Simulation summary

- Mg2Co5GeB2 in P4/mbm: DFT (r2SCAN) electronic density of states at the Fermi level N(E_F) 0.26 per eV per atom
- NdMg2Ni9 in R-3m: DFT (r2SCAN) electronic density of states at the Fermi level N(E_F) 0.67 per eV per atom
- LaIrSn3 in I4mm: DFT (r2SCAN) electronic density of states at the Fermi level N(E_F) 0.31 per eV per atom
- TiPdSi in P21/m: DFT (r2SCAN) electronic density of states at the Fermi level N(E_F) 0.37 per eV per atom
- Gd2CuSi3 in Fmmm: DFT (r2SCAN) electronic density of states at the Fermi level N(E_F) 0.25 per eV per atom
- AgAuIn in P4/nmm: DFT (r2SCAN) electronic density of states at the Fermi level N(E_F) 0.34 per eV per atom
- HfFeCo2 in R-3m: DFT (r2SCAN) electronic density of states at the Fermi level N(E_F) 0.84 per eV per atom
- ZrZn4 in Imma: DFT (r2SCAN) electronic density of states at the Fermi level N(E_F) 0.40 per eV per atom